r²SCAN predicts that a neutral F interstitial in Cu2MnGeSe4 (Pmn21) (32-atom cell) has a maximum host-atom displacement Δr_max of 0.260 Å.
HSE06 predicts that ordered Mg0.75Zn0.25O (C2/m) has a calculated largest eigenvalue gap in the neighborhood of the Fermi level of 4.169 eV and a calculated energy separation between the highest filled and lowest empty states of 4.169 eV.
PET-OMAD-S (machine-learned potential) gives a substitutional In impurity at the Ga site (4-fold site) in Ga2 Rh2 Y1 (Cmme) (1 out of 12) an energy of substitution of 0.69 eV.
GGA-PBEsol predicts that a substitutional C impurity at the B site (4-fold site) in B3 H8 K1 (P21/m) (1 out of 12) has an energy of substitution of 1.48 eV.
r²SCAN predicts that a (110)-oriented surface of Ge1 Si3 V1 W1 (P4mm) (thickness t = 9.0 Å) has an E_vac − EF of 4.24 eV.
PBEsol+DMFT gives Fe3 Sn1 (Pm-3m) a calculated bandgap of 0.00 eV.
r²SCAN gives Ag1 Cu1 Ge4 Hf2 (P-4m2) a density ρ of 10.08 g/cc, a mean nearest-neighbour (NN) spacing of 2.676 Å, a mean interatomic distance between copper and its 8 nearest neighbouring atoms of 2.652 Å and a mean interatomic distance between silver and its 8 nearest neighbouring atoms of 2.652 Å.
GGA-PBEsol gives Cu2 Ge1 S2 Te1 (Imm2) a K0 of 75 GPa.
rMS-RPBEl predicts that a (010)-oriented surface of Ir5 Mn1 (Cmmm) (thickness t = 22.7 Å) has a magnetic moment of 0.35 μ_B/atom.
HSE06 predicts that a substitutional I impurity at the Cl site in Br2 Cl1 Rb1 (P-1) (1 out of 6) has a calculated largest eigenvalue gap in the neighborhood of the Fermi level of 3.102 eV and a calculated energy separation between the highest filled and lowest empty states of 3.102 eV.
r²SCAN gives the (110) surface of Ti3CrRu4 (P4/mmm) (8.6 Å film) a magnetic moment of 0.30 μ_B/atom.
r2SCAN+D3(BJ)-ATM gives a (110)-oriented surface of Pd5 Rh1 (P4/mmm) (thickness t = 7.7 Å) an E_vac − EF of 5.10 eV.
r2SCAN-L gives Ag3 Ir1 Y4 (P4/mmm) an electronic density of states near the Fermi level (within about 0.2 eV) of 0.756 states/eV per atom.
MS2 gives a (10-11)-oriented surface of K1 Nb1 O3 (R-3) (thickness t = 9.1 Å) an electron affinity (EA) of 1.75 eV.
LDA predicts that a (100)-oriented surface of Al4 As2 P1 Sb1 (I-42m) (thickness t = 11.5 Å) has an ionization potential (IP) of 5.19 eV.
r²SCAN predicts that Ni1 Pd3 S4 (P42/m) (remark: doubtful: the gap is so narrow that the bands may be inverted) has an effective mass of electrons of 0.57 m₀.